Relaxed structures from a DFT study of Ta at the coincidence interface of Rh(111) with Al-terminated α-Al2O3(0001)

They can include metastable forms and reference structures, such as a clean host or a free molecule. Learned potentials proposed many of the starting structures, and made any amorphous part.

A periodic cell (Al32O48Rh83Ta), relaxed in r2SCAN with the first 28 atoms held:
164
Lattice="8.0621 4.6547 0 -8.0621 4.6547 0 0 0 24.9" pbc="T T T"
O 1.308 0.843 20.363
O 2.65 3.04 20.363
O 0.077 3.103 20.363
O -2.723 3.17 20.363
O 5.339 3.17 20.363
O -3.954 5.43 20.363
O -1.381 5.367 20.363
O 4.108 5.43 20.363
O 6.681 5.367 20.363
O 1.308 5.498 20.363
O 2.65 7.694 20.363
O 0.077 7.758 20.363
Al -1.342 2.329 20.955
Al -5.374 4.656 20.955
Al 2.689 4.656 20.955
Al -1.342 6.983 20.955
Rh 0.012 1.549 23.277
Rh 2.687 1.564 23.277
Rh -4.019 3.876 23.277
Rh -1.344 3.892 23.277
Rh 1.336 3.872 23.277
Rh 4.043 3.876 23.277
Rh 6.718 3.892 23.277
Rh -2.695 6.2 23.277
Rh 0.012 6.203 23.277
Rh 2.687 6.219 23.277
Rh 5.367 6.2 23.277
Rh 1.336 8.527 23.277
Rh -1.344 0.789 0.538
Rh -5.374 3.116 0.538
Rh -2.68 3.097 0.538
Rh -0.015 3.099 0.539
Rh 2.687 3.118 0.539
Rh -6.712 5.424 0.54
Rh -4.043 5.427 0.539
Rh -1.346 5.443 0.54
Rh 1.352 5.424 0.539
Rh 4.018 5.428 0.538
Rh -2.68 7.753 0.539
Rh -0.013 7.756 0.539
Rh 0 0.001 2.712
Rh -4.033 2.33 2.708
Rh -1.347 2.329 2.726
Rh 1.34 2.33 2.701
Rh 4.028 2.332 2.706
Rh -5.377 4.659 2.723
Rh -2.691 4.662 2.708
Rh -0.005 4.657 2.706
Rh 2.681 4.656 2.729
Rh 5.373 4.659 2.705
Rh -1.346 6.986 2.723
Rh 1.341 6.984 2.701
Rh -2.692 1.556 4.92
Rh -0.005 1.553 4.91
Rh 2.684 1.556 4.911
Rh -6.722 3.882 4.911
Rh -4.035 3.881 4.909
Rh -1.352 3.881 4.913
Rh 1.339 3.884 4.91
Rh 4.027 3.887 4.913
Rh 6.715 3.885 4.911
Rh -2.693 6.208 4.91
Rh -0.004 6.209 4.911
Rh 2.685 6.211 4.91
Rh -1.351 0.783 7.116
Rh 1.336 0.784 7.113
Rh -5.392 3.116 7.088
Rh -2.695 3.104 7.123
Rh 0.006 3.116 7.082
Rh 2.692 3.113 7.111
Rh -4.041 5.428 7.115
Rh -1.347 5.427 7.113
Rh 1.344 5.442 7.115
Rh 4.026 5.44 7.122
Rh -2.693 7.746 7.082
Rh -0.012 7.765 7.113
Rh 1.333 2.338 9.25
Rh -0.004 0.005 9.298
Rh -1.378 2.32 9.316
Rh 4.03 2.334 9.292
Rh -5.374 4.65 9.29
Rh -2.706 4.654 9.283
Rh -0.005 4.654 9.293
Rh 2.679 4.675 9.292
Rh 5.367 4.691 9.299
Rh -1.356 6.989 9.267
Rh 1.349 6.987 9.277
Rh -4.027 2.327 9.366
Rh 2.626 1.516 11.449
Rh 1.405 3.838 11.429
Rh 6.645 3.863 11.448
Rh -2.625 6.174 11.432
Rh 0.006 6.282 11.447
Rh -0.016 1.626 11.452
Rh -6.645 3.837 11.453
Rh -1.431 3.857 11.463
Rh 4.012 3.965 11.454
Rh -4.027 3.89 11.554
Rh 2.682 6.201 11.554
Ta 5.39 6.196 11.618
Al 4.033 2.332 13.343
Al -8.051 4.654 13.342
Al 0.017 4.656 13.34
O -2.64 1.533 13.686
O 2.582 1.561 13.848
O -1.437 3.873 13.827
O 6.624 3.869 13.847
O -4.01 3.967 13.783
O 4.081 3.98 13.841
O -2.614 6.147 13.833
O 2.609 6.188 13.786
O 0.027 6.306 13.827
O 1.409 8.454 13.845
O 0.051 1.644 13.852
O 1.399 3.786 13.861
Al -4.048 2.345 14.492
Al -1.305 2.337 14.76
Al 2.671 4.639 14.752
Al -5.383 4.689 14.75
Al -1.337 6.981 14.789
Al 5.415 4.606 15.027
Al -2.688 4.71 14.983
Al 1.304 6.962 14.993
Al 1.35 2.332 15.059
O -2.732 3.021 15.818
O 4.007 5.523 15.821
O -5.284 3.107 15.852
O -1.35 0.892 15.975
O -0.118 3.046 16.011
O 2.704 3.242 16.011
O -6.609 5.362 16.006
O -4.126 5.378 15.992
O 1.447 5.378 15.996
O -1.354 5.526 15.986
O -2.593 7.713 15.999
O -0.077 7.698 15.99
Al 4.045 2.342 16.918
Al -0.022 4.663 16.911
Al 0.012 9.288 16.909
Al -4.027 2.328 17.042
Al -1.285 2.295 17.42
Al 2.624 4.622 17.42
Al -5.367 4.716 17.408
Al -1.342 6.981 17.4
O 0.049 1.42 18.193
O -2.772 1.601 18.178
O 2.777 1.656 18.196
O -4.025 3.777 18.18
O 4.054 3.809 18.163
O -1.292 3.936 18.162
O 1.204 3.901 18.197
O 6.812 3.953 18.184
O 0.017 6.091 18.188
O -2.793 6.252 18.19
O 2.779 6.256 18.181
O 1.272 8.552 18.163
Al 1.346 2.327 19.275
Al -2.685 4.661 19.258
Al 5.38 4.651 19.258
Al 1.34 6.982 19.257
Al -4.03 2.329 19.55
Al 4.034 2.33 19.507
Al -8.059 4.652 19.504
Al -0.002 4.656 19.506
